DFT results

α-cristobalite SiO2(101) with 4.9 single silanols per nm², surface O atom (bonded to Si, and to Hf of the adsorbate; 0.3 Å below the adsorbate-free surface's top heavy atom) beside the adsorbed product of the step O-H* + HfBr4 → O-HfBr3* + HBr, coverage 0.61 per nm² by r2SCAN+rVV10 (remark: the product may have lower forms) => interatomic distance between bonded O and Si atoms 1.62 Å, d(O–Hf_ads) 1.92 Å